crystal & symmetry & theory & result \\
\hline
HfVCSi & #160 & DFT-PBEsol & mean density of states in a window of roughly ±0.2 eV centred on E$_{F}$ 0.705 states/eV per atom; mean Fermi velocity ⟨v$_{F}$⟩ 2.822 10⁵ m/s; near-E$_{F}$ spin polarization -0.71 %; largest atomic spin magnetic moment 0.259 μB \\
MgZn$_{2}$ & #15 & DFT-PBE & mean density of states in a window of roughly ±0.2 eV centred on E$_{F}$ 0.253 states/eV per atom \\
BiFe$_{2}$O$_{6}$Ti & R3 & rSCAN & mean density of states in a window of roughly ±0.2 eV centred on E$_{F}$ 0.691 states/eV per atom; largest atomic spin magnetic moment 3.743 μB \\
antiperovskite Sc$_{3}$InB & #221 & PW91 & mean density of states in a window of roughly ±0.2 eV centred on E$_{F}$ 0.942 states/eV per atom \\